[GGA-PBEsol] monoclinic ordered CdS0.6Se0.4 (0 1 0) surface (space group Cm), t_film = 4.2 Å: electron affinity = 3.85 eV
[HSE] ZrTiAs2 (space group P63mc): electronic DOS in a window of about ±0.2 eV centered on the Fermi energy = 0.299 states/eV per atom
[rVV10] monoclinic In2ZrSe3 (space group P2_1/m), substitutional S impurity at the Se site (S_Se) (3-fold site), on 1 of 12 sublattice sites: energy of substitution = -0.56 eV
[BLYP] rhombohedral Sc7Cl12 (space group R-3): electronic DOS in a window of about ±0.4 eV centered on the Fermi energy = 0.767 states/eV per atom
[PET-OMat-S (machine-learned potential)] cubic zirconium carbide, substitutional Mo impurity at the Zr site (Mo_Zr), on 1 of 16 sublattice sites: energy of substitution = 1.93 eV
[r²SCAN] cubic Ag3Sn (space group Pm-3m), substitutional Li impurity at the Ag site (Li_Ag), on 1 of 24 sublattice sites (remark: doubtful): electronic DOS in a window of about ±0.4 eV centered on the Fermi energy = 0.274 states/eV per atom
[GGA-PBEsol] tetragonal Sr8Sb5Te (space group I-4), neutral Sr-site vacancy (V_Sr) (site 2 of 2), relative to the pure elements, supercell of 28 atoms: defect formation energy = 3.56 eV
[GGA-PBEsol] cubic Ti6Ir7Al16 (space group Fm-3m) (remark: doubtful): electronic DOS in a window of about ±0.4 eV centered on the Fermi energy = 0.528 states/eV per atom
[PET-OMat-S (machine-learned potential)] rhombohedral K3LaBr6 (space group R-3) (remark: without LO-TO splitting): highest Γ-point phonon frequency = 152 cm-1
[BEEF-vdW] tetragonal PuSF (space group P4/nmm): net magnetization = 1.67 μB/atom
[r²SCAN] MgZn5S5Te (space group P3m1), Br substituting for S (site 5 of 5), 1 in 15: cell parameter a = 3.977 Å, c = 19.42 Å, average bond length at the dopant site (4 nearest neighbors) = 2.704 Å, change in cell volume per atom = 2.946 %
[r²SCAN] Rb2As2SSe3 (space group P1), neutral Se-on-S antisite, 32-atom cell, from the pure elements: defect formation energy = 0.18 eV